Simulation summary

Compound	Symmetry	System	Method	Theoretical energy band gap [eV]	experimental value
cubic SrF2	Fm-3m, cubic	-	PBEsol	6.84	-
rhombohedral ZnSiN2	R3m, rhombohedral	+4.5% biaxial strain in the (11-20) plane, other dimensions held	PBEsol+D3(BJ)	0.23	-
cubic lithium fluoride LiF	Fm-3m, cubic	-	GW (G₀W₀@PBEsol)	13.57	band gap = 14.2 eV (bulk)
zinc-blende ZnS	-	-	GW (G₀W₀@PBE)	3.36	band gap = 3.6 eV (sphalerite, at Γ)